amorphous InGaZnO4 of low density (5.24 g/cm³), O atom (bonded to 1 In, 1 Ga and 1 Zn; 2.87 Å from the defect) at interstitial H (charge -1; as H on metal; nearest metals Ga at 1.6 Å, Ga at 1.8 Å, Ga at 2.6 Å, Zn at 2.7 Å and Zn at 3.4 Å)
functional: r2SCAN meta-GGA
remark: such values missed their lab check; a learned potential made the glass; usually not the lowest form at this charge
¹⁷O NMR quadrupolar coupling parameter C_Q: 4.06 MHz
η_Q: 0.55